Calculated properties

- S_Ti at the coincidence-site interface between C54 TiSi$_{2}$(001) and TiN(111) terminated by N, a single solute atom per 1.38 nm², 7:19 in-plane cell ratio, misoriented by 4.2°, TiN strained -3.1%/-3.6%, shortest axis taken as a and longest as c: r²SCAN (remark: not checked against measurements; an idealized interface, with no sites tried inside the TiN; may depend strongly on the coverage; the solute relaxes over 1 Å off that site) segregation energy from a substitutional site in bulk TiSi2 (negative if bound) (most stable site) -2.22 eV
- Ru substituting for Si at the coincidence interface of C54 TiSi2(001) with Ru(0001), one solute atom per 0.79 nm², matched at 1:3 surface cells, rotated by 29.9°, Ru strained by 2% and 1.4%, with a the shortest axis and c the longest: r²SCAN (remark: not checked against measurements; an idealized interface, with no sites tried inside the Ru) segregation energy from a substitutional site in bulk TiSi2 (negative if bound) (most stable site) -0.90 eV
- C54 TiSi$_{2}$(001)/bilayer-graphene coincidence interface with Mn at a substitutional Ti site, substituting for Ti 3.7 Å from the interface plane, one solute atom per 0.59 nm², matched at 1:4 surface cells, rotated by 0.1°, graphene strained by -2.8% and -3.4%, with a the shortest axis and c the longest: r2SCAN+rVV10 (remark: not checked against measurements; an idealized interface, with no sites tried inside the graphene) segregation energy from a substitutional site in bulk TiSi2 (negative if bound) 0.02 eV